The (112) surface of CaAu2Si2 (space group I4/mmm) was studied in PBEsol, where its work function equals 4.39 eV.
The (10-14) surface of V6ReFe3 (space group R-3m) was studied in r²SCAN, where its work function equals 3.88 eV.
Within r²SCAN, the (10-10) surface of BaRh3Ge2 (space group P6/mmm) is found to have a work function of 2.48 eV.
Within PBEsol, the (010) surface of Bi4In8Ga4O21 (space group Cm) is found to have a work function of 4.15 eV.
The (10-10) surface of Ta2Ru4ZnSn (space group R-3m) was studied in r²SCAN, where its work function equals 4.17 eV.
The (0001) surface of Hf4AsN4Br2 (space group P63/mmc) was studied in r2SCAN+D4, where its work function equals 5.73 eV.
The (11-20) surface of CaCuZn4 (space group P-6m2) was studied in PBEsol, where its work function equals 3.84 eV.
The (301) surface of Mg5Tl2Ga (space group I4/mcm) was studied in r²SCAN, where its work function equals 3.79 eV.
Within r²SCAN, the (201) surface of V2FeB2 (space group P4/mbm) is found to have a work function of 4.67 eV.
The (10-14) surface of TiVC2 (space group R-3m) was studied in r²SCAN, where its work function equals 4.11 eV.
Within r²SCAN, the (010) surface of RbBa3O2 (space group Cmcm) is found to have a work function of 2.35 eV.
Within r²SCAN, the (001) surface of NaC6 (space group Pmmm) is found to have a work function of 2.72 eV.
The (105) surface of Mn2B2H (space group I41/amd) was studied in r²SCAN, where its work function equals 4.83 eV.
The (310) surface of Ta4N5 (space group I4/m) was studied in r²SCAN, where its work function equals 3.14 eV.
The (01-11) surface of Mo2CH (space group P-3m1) was studied in r²SCAN, where its work function equals 4.24 eV.
Within r²SCAN, the (102) surface of SrPtAl4Si2 (space group P4/mmm) is found to have a work function of 4.02 eV.